Calculated properties

When the reaction Hf(NEtMe)4 → C12H31HfN4* + H* (by C-H scission; Hf(NEtMe)4 = tetrakis(ethylmethylamido)hafnium) at a full inhibitor layer of butanethiol (bound by BuSH → C4H9S* + ½ H2; 6.1 per nm²), less one molecule per cell, on pristine Cu(111) (1.48 nm² of surface per supercell) is calculated with optB88-vdW//r2SCAN+rVV10 (remark: not checked against measurements; an unconfirmed saddle), the transition-state energy (relative to the separated reactants) is 1.29 eV, the activation barrier (from the adsorbed state) is 2.23 eV and the shift of the transition-state energy by the inhibitor (inhibited less uninhibited surface, each at its best site) is 2.22 eV.

We ran r2SCAN+rVV10 on the reaction RuO4 → RuO3* + O* at a full inhibitor layer of trimethoxy(propyl)silane (bound by Si(nPr)(OMe)3 → SiC6H15O3* + ½ H2; 1.9 per nm²), less one molecule per cell, on pristine Ru(0001) (1.57 nm² of surface per supercell) (remark: not checked against measurements; an unconfirmed saddle) and found that its transition-state energy (relative to the separated reactants) is -5.77 eV and its shift of the transition-state energy by the inhibitor (inhibited less uninhibited surface, each at its best site) is -0.50 eV.

We ran optB88-vdW//r2SCAN+rVV10 on the reaction N-H* + Ru(tmm)(CO)3 → N-Ru(CO)3(tmm·H)* (Ru(tmm)(CO)3 = tricarbonyl(trimethylenemethane)ruthenium) at a full inhibitor layer of pivalic acid (bound by tBuCOOH + NH2* → C5H9O2* + NH3; 3.4 per nm²), less one molecule per cell, on amorphous Si3N4 with 4.3 NH2 and 4.3 NH per nm² (1.16 nm² cell) (remark: not checked against measurements; from a constrained structure, not a true saddle; its edge-sharing tetrahedra may be unusually reactive; one patch of a glass that a learned potential made; the slab has a lower form) and found that its transition-state energy (relative to the separated reactants) is 1.32 eV, its activation barrier (from the adsorbed state) is 2.29 eV and its shift of the transition-state energy by the inhibitor (inhibited less uninhibited surface, each at its best site) is 1.19 eV.

When the reaction O-H* + MoO2Cl2 → O-MoO2Cl* + HCl at a full inhibitor layer of ethanol (bound by EtOH + OH* → C2H5O* + H2O; 3.4 per nm²) on amorphous SiO2 with 4.1 OH per 100 Å² of surface (1.45 nm² of surface per supercell) is calculated with ωB97M-V//r2SCAN+rVV10 (remark: not checked against measurements; one patch of a glass that a learned potential made; the slab has a lower form), the transition-state energy (relative to the separated reactants) is 0.66 eV, the activation barrier (from the adsorbed state) is 1.28 eV, the reaction energy (from the separated reactants to the adsorbed products) is 0.14 eV and the reaction energy (from the separated reactants to the separated products) is -0.01 eV.

We ran HSE06-D3(BJ)//r2SCAN+rVV10 on the reaction [C4H10O3P]H* + HfCl4 → [C4H10O3P]HfCl3* + HCl at a full inhibitor layer of butylphosphonic acid (bound by BuPO3H2 + OH* → PC4H10O3* + H2O; 3.3 per nm²) on amorphous HfO2 with 6.7 OH per 100 Å² of surface (1.19 nm² of surface per supercell) (remark: not checked against measurements; an unconfirmed saddle; one patch of a glass that a learned potential made) and found that its transition-state energy (relative to the separated reactants) is -0.82 eV and its activation barrier (from the adsorbed state) is 0.54 eV.

We ran optB88-vdW//r2SCAN+rVV10 on the reaction Hf(NEtMe)4 → Hf(NEtMe)3* + NEtMe* (Hf(NEtMe)4 = tetrakis(ethylmethylamido)hafnium) at a full inhibitor layer of trimethoxy(propyl)silane (bound by Si(nPr)(OMe)3 → SiC5H13O2* + CH2O* + ½ H2; 2.0 per nm²) on pristine W(110) (1.48 nm² of surface per supercell) (remark: not checked against measurements; from a constrained structure, not a true saddle; the inhibitors move aside, over an unknown barrier) and found that its transition-state energy (relative to the separated reactants) is 2.94 eV, its activation barrier (from the adsorbed state) is 4.21 eV and its shift of the transition-state energy by the inhibitor (inhibited less uninhibited surface, each at its best site) is 5.63 eV.

When the reaction O-[C4H12NSi]* + TiCl4 → O-TiCl3* + [C4H12NSi]Cl* at a full inhibitor layer of bis(dimethylamino)dimethylsilane (bound by SiMe2(NMe2)2 + H* → SiC4H12N* + C2H7N; 2.0 per nm²), less one molecule per cell, on amorphous TiO2 with 4.1 OH per nm² (1.46 nm² cell) is calculated with r2SCAN+rVV10 (remark: not checked against measurements; one patch of a glass that a learned potential made), the transition-state energy (relative to the separated reactants) is -0.01 eV, the activation barrier (from the adsorbed state) is 1.05 eV and the reaction energy (from the separated reactants to the adsorbed products) is -0.83 eV.

We ran PBE0-D3(BJ) on r2SCAN+rVV10 geometries on the reaction Al-O + H2S → Al-SH + H-O of one molecule with one Al-O bond in non-crystalline Al2O3 (attack at the Al of one AlO5 unit, 1.82 Å bond taken as typical, leaving O shared by 3 Al at 118° and 132° to this bond) (remark: barely checked against measurements; a learned potential made the glass; other bonds change too; probably about 0.2 eV too low, to judge by coupled cluster on molecules; the search is unsure in glasses with a metal; the attacked bond doesn't fully break; includes a lasting rearrangement of the glass) and found that its transition-state energy (relative to the free gas and the empty glass) is 4.06 eV.

When the reaction MoCl5 → MoCl4* + Cl* at a full inhibitor layer of acetylacetone (enol) (bound by Hacac → C5H7O2* + ½ H2; 3.4 per nm²) on TiN(100) (clean surface) (1.78 nm² of surface per supercell) is calculated with rev-vdW-DF2//r2SCAN+rVV10 (remark: not checked against measurements), the transition-state energy (relative to the separated reactants) is -0.41 eV and the shift of the transition-state energy by the inhibitor (inhibited less uninhibited surface, each at its best site) is 4.42 eV.

When the reaction [CHO2]* + Mo(CO)6 → [CHO2]Mo(CO)5* + CO at a full inhibitor layer of HCOOH (bound by HCOOH → CHO2* + ½ H2; 7.2 per nm²), less one molecule per cell, on pristine Mo(110) (1.54 nm² of surface per supercell) is calculated with optB88-vdW//r2SCAN+rVV10 (remark: not checked against measurements), the transition-state energy (relative to the separated reactants) is 0.82 eV, the activation barrier (from the adsorbed state) is 1.73 eV, the reaction energy (from the separated reactants to the adsorbed products) is -0.67 eV and the reaction energy (from the separated reactants to the separated products) is 0.88 eV.